formula	system	method	remark	result
amorphous In$_2$O$_3$ (a-In$_2$O$_3$)	O atom (bonded to 3 In at 2.05 to 2.15 Å), no defects, quench #6	r²SCAN	such values missed their lab check; a learned potential made the glass	¹⁷O C_Q 5.07 MHz; EFG asymmetry parameter η 0.42
amorphous In-Ga-Zn oxide (In:Ga:Zn = 1:4:1)	O atom (bonded to 1 In and 2 Ga; 3.51 Å from the defect) at interstitial H (charge +1; as a hydroxyl; nearest metals Zn at 2.4 Å, In at 2.7 Å, In at 2.8 Å, Zn at 2.9 Å and Ga at 3.2 Å)	r²SCAN	such values missed their lab check; a learned potential made the glass	¹⁷O C_Q 5.19 MHz; EFG asymmetry parameter η 0.18
amorphous In-Ga mixed oxide with a molar In-to-Ga ratio of 2:1	O atom (bonded to 3 In and 1 Ga at 2.00 to 2.24 Å) (the lower in coupling of 2 such), no defects, quench #3	HSE06 on r2SCAN geometries	such values missed their lab check; a learned potential made the glass	¹⁷O C_Q -2.03 MHz
amorphous In-Ga-Zn-O (In:Ga:Zn = 2:3:1)	O atom (bonded to 2 In, 1 Ga and 1 Zn at 1.90 to 2.40 Å), no defects, quench #8	r²SCAN	such values missed their lab check; a learned potential made the glass	¹⁷O C_Q 3.85 MHz; EFG asymmetry parameter η 0.86
amorphous In-Ga-Zn-O (In:Ga:Zn = 3:2:1)	O atom (bonded to 1 In and 2 Ga; 2.29 Å from the defect) at interstitial H (charge -1; as H on metal; nearest metals In at 1.8 Å, Ga at 1.9 Å, Ga at 2.3 Å, In at 2.6 Å and Ga at 3.7 Å)	r²SCAN	such values missed their lab check; a learned potential made the glass; usually not the lowest form at this charge; includes a lasting rearrangement of the glass	¹⁷O C_Q 4.12 MHz; EFG asymmetry parameter η 0.61
amorphous In-Ga-Zn-O (In:Ga:Zn = 1:1:4)	O atom (bonded to 2 In and 2 Zn; 2.98 Å from the defect) at an O vacancy with one H 3.6 Å away (charge -1; as H on metal; the missing O was bonded to 2 In and 2 Zn; the metals nearest to the vacant site are In at 1.8 Å, In at 2.1 Å, Zn at 2.3 Å, Zn at 2.4 Å and In at 3.5 Å)	r²SCAN	such values missed their lab check; a learned potential made the glass; it may ionize in a larger cell; metals trap two of the electrons, and in HSE06 such forms are almost never as stable as charge +1	¹⁷O C_Q -1.69 MHz; EFG asymmetry parameter η 0.53
amorphous Ga-Zn mixed oxide with a molar Ga-to-Zn ratio of 2:1	O atom (bonded to 1 Ga and 2 Zn at 1.83 to 1.96 Å), no defects, quench #7	r²SCAN	such values missed their lab check; a learned potential made the glass	¹⁷O C_Q 5.30 MHz; EFG asymmetry parameter η 0.31
amorphous In-Ga oxide (In:Ga = 1:1)	O atom (bonded to 2 In and 1 Ga; 3.48 Å from the defect) at an O vacancy with one H 2.6 Å away (charge -1; as H on metal; the missing O was bonded to 2 In and 1 Ga; the metals nearest to the vacant site are Ga at 1.6 Å, In at 1.9 Å, In at 2.0 Å, Ga at 3.6 Å and In at 3.7 Å)	r²SCAN	such values missed their lab check; a learned potential made the glass; metals trap two of the electrons, and in HSE06 such forms are almost never as stable as charge +1	¹⁷O C_Q 6.54 MHz; EFG asymmetry parameter η 0.27
amorphous In-Ga-Zn-O (In:Ga:Zn = 2:1:3)	O atom (bonded to 2 In and 2 Zn; 2.80 Å from the defect) at an O vacancy (charge 0; the missing O was bonded to 2 In, 1 Ga and 1 Zn; nearest metals In at 2.3 Å, In at 2.4 Å, Zn at 2.5 Å, Ga at 3.0 Å and Zn at 3.2 Å)	r²SCAN	such values missed their lab check; a learned potential made the glass	¹⁷O C_Q 2.73 MHz; EFG asymmetry parameter η 0.41
amorphous Ga-Zn mixed oxide with a molar Ga-to-Zn ratio of 1:1	O atom (bonded to 2 Ga and 2 Zn; to 2 Ga and 1 Zn without the defect; 3.81 Å from the defect) at an O vacancy (charge +2; the missing O was bonded to 1 Ga and 3 Zn; nearest metals Ga at 2.2 Å, Zn at 2.7 Å, Zn at 2.8 Å, Zn at 2.8 Å and Zn at 3.1 Å)	HSE06 on r2SCAN geometries	such values missed their lab check; a learned potential made the glass; includes a lasting rearrangement of the glass; the sign means little, as η is near 1	¹⁷O C_Q 5.08 MHz
amorphous In-Ga-Zn-O (In:Ga:Zn = 1:1:2)	O atom (bonded to 2 Ga and 1 Zn; 3.44 Å from the defect) at interstitial H (charge -1; as H on metal; nearest metals Zn at 1.6 Å, Zn at 1.9 Å, Ga at 2.5 Å, Zn at 2.6 Å and Ga at 3.0 Å)	LAK on r2SCAN geometries	such values missed their lab check; a learned potential made the glass; usually not the lowest form at this charge	¹⁷O C_Q 5.36 MHz
amorphous In-Zn oxide (In:Zn = 5:1)	O atom (bonded to 4 In; 3.08 Å from the defect) at interstitial H (charge -1; as a hydroxyl; nearest metals Zn at 2.5 Å, In at 2.6 Å, In at 2.9 Å, In at 2.9 Å and In at 3.0 Å)	HSE06 on r2SCAN geometries	such values missed their lab check; a learned potential made the glass; it may ionize in a larger cell; metals trap two of the electrons, and in HSE06 such forms are almost never as stable as charge +1	¹⁷O C_Q 1.77 MHz
low-density amorphous structure of InGaZnO$_4$ at 4.75 grams per cubic centimetre	O atom (bonded to 1 In, 1 Ga and 1 Zn; 3.79 Å from the defect) at an O vacancy holding one H (charge -1; as H on metal; the missing O was bonded to 2 In, 1 Ga and 1 Zn; nearest metals In at 1.7 Å, Ga at 2.0 Å, In at 2.4 Å, Zn at 2.7 Å and Zn at 3.4 Å)	r²SCAN	such values missed their lab check; a learned potential made the glass; it may ionize in a larger cell; metals trap two of the electrons, and in HSE06 such forms are almost never as stable as charge +1	¹⁷O C_Q 4.74 MHz; EFG asymmetry parameter η 0.87
amorphous In-Zn mixed oxide with a molar In-to-Zn ratio of 1:2	O atom (bonded to 1 In and 3 Zn; 3.38 Å from the defect) at interstitial H (charge -1; as a hydroxyl; nearest metals Zn at 2.2 Å, Zn at 2.4 Å, Zn at 2.5 Å, Zn at 2.5 Å and Zn at 2.6 Å)	LAK on r2SCAN geometries	such values missed their lab check; a learned potential made the glass; it may ionize in a larger cell; metals trap two of the electrons, and in HSE06 such forms are almost never as stable as charge +1; includes a lasting rearrangement of the glass	¹⁷O C_Q -2.56 MHz
amorphous In-Zn mixed oxide with a molar In-to-Zn ratio of 1:3	O atom (bonded to 1 In and 3 Zn; 2.73 Å from the defect) at an O vacancy with one H 2.2 Å away (charge -1; as H on metal; the missing O was bonded to 1 In and 3 Zn; the metals nearest to the vacant site are Zn at 1.6 Å, In at 1.9 Å, Zn at 2.1 Å, Zn at 2.2 Å and Zn at 3.2 Å)	HSE06 on r2SCAN geometries	such values missed their lab check; a learned potential made the glass; the structure isn't a minimum in HSE06; it may ionize in a larger cell; metals trap two of the electrons, and in HSE06 such forms are almost never as stable as charge +1	¹⁷O C_Q 2.23 MHz
amorphous In-Zn oxide (In:Zn = 2:1)	O atom (bonded to 3 In and 1 Zn at 2.03 to 2.48 Å), defect-free, quenched sample 8	r²SCAN	such values missed their lab check; a learned potential made the glass	¹⁷O C_Q 2.55 MHz; EFG asymmetry parameter η 0.78
amorphous In-Ga-Zn-O (In:Ga:Zn = 3:1:1)	O atom (bonded to 3 In and 1 Zn; 2.70 Å from the defect) at an O vacancy (charge 0; the missing O was bonded to 3 In; nearest metals In at 1.7 Å, In at 1.9 Å, In at 2.0 Å, In at 3.6 Å and Zn at 3.7 Å)	HSE06 on r2SCAN geometries	such values missed their lab check; a learned potential made the glass	¹⁷O C_Q 4.45 MHz
amorphous In-Ga oxide (In:Ga = 1:2)	O atom (bonded to 1 In and 2 Ga at 1.83 to 2.09 Å) (the highest in coupling of 3 such), defect-free, quenched sample 6	r²SCAN	such values missed their lab check; a learned potential made the glass	¹⁷O C_Q 5.82 MHz; EFG asymmetry parameter η 0.28
amorphous In-Ga mixed oxide with a molar In-to-Ga ratio of 3:1	O atom (bonded to 2 In and 1 Ga; to 3 In and 1 Ga without the defect; 1.69 Å from the defect) at an O vacancy (charge +2; the missing O was bonded to 2 In and 1 Ga; nearest metals Ga at 2.1 Å, In at 2.5 Å, In at 2.7 Å, In at 3.1 Å and In at 3.2 Å)	HSE06 on r2SCAN geometries	such values missed their lab check; a learned potential made the glass	¹⁷O C_Q 4.78 MHz
amorphous In-Ga-Zn-O (In:Ga:Zn = 4:1:1)	O atom (neighbours In at 2.07 Å (which has 5 O), In at 2.14 Å (4 O), In at 2.20 Å (6 O); 2.36 Å from the defect) at an O vacancy (charge +2; the missing O was bonded to 4 In; nearest metals In at 2.2 Å, In at 2.5 Å, In at 2.5 Å, In at 2.6 Å and In at 3.1 Å)	LAK on r2SCAN geometries	such values missed their lab check; a learned potential made the glass	¹⁷O C_Q 3.30 MHz; EFG asymmetry parameter η 0.51
amorphous In-Ga-Zn oxide (In:Ga:Zn = 2:1:2)	O atom (bonded to 3 In and 1 Zn; 3.01 Å from the defect) at an O vacancy with one H 2.9 Å away (charge -1; as H on metal; the missing O was bonded to 2 Ga and 1 Zn; the metals nearest to the vacant site are In at 2.1 Å, In at 2.1 Å, Zn at 2.2 Å, Zn at 3.3 Å and Ga at 3.4 Å)	LAK on r2SCAN geometries	such values missed their lab check; a learned potential made the glass; it may ionize in a larger cell; metals trap two of the electrons, and in HSE06 such forms are almost never as stable as charge +1; includes a lasting rearrangement of the glass; the sign means little, as η is near 1	¹⁷O C_Q -1.66 MHz
amorphous Ga-Zn mixed oxide with a molar Ga-to-Zn ratio of 1:2	O atom (bonded to 1 Ga and 3 Zn; 3.70 Å from the defect) at interstitial H (charge -1; as a hydroxyl; nearest metals Ga at 2.5 Å, Zn at 2.6 Å, Zn at 2.7 Å, Zn at 2.8 Å and Ga at 2.8 Å)	LAK on r2SCAN geometries	such values missed their lab check; a learned potential made the glass; metals trap two of the electrons, and in HSE06 such forms are almost never as stable as charge +1	¹⁷O C_Q -2.63 MHz
amorphous In-Ga-Zn-O (In:Ga:Zn = 1:3:6)	O atom (bonded to 1 Ga and 2 Zn at 1.80 to 1.95 Å), no defects, quench #6	r²SCAN	such values missed their lab check; a learned potential made the glass	¹⁷O C_Q -2.94 MHz; EFG asymmetry parameter η 0.51
amorphous Ga-Zn mixed oxide with a molar Ga-to-Zn ratio of 5:1	O atom (bonded to 3 Ga and 1 Zn at 1.88 to 2.28 Å), no defects, quench #5	r²SCAN	such values missed their lab check; a learned potential made the glass; the sign means little, as η is near 1	¹⁷O C_Q 3.17 MHz; EFG asymmetry parameter η 0.93